Compound & System & Theory & Remark & Energy (enthalpy) relative to Ab Bc stacking [meV per unit cell] & Perpendicular distance between facing atomic planes of neighbouring layers [Å] \\
\hline
parallel bilayer of BN in Ab Ab stacking & under a normal load of 8 GPa, stacking sequence read from the bottom, uppercase = anion & LDA & not checked against measurements & 102.81 & 3.102 \\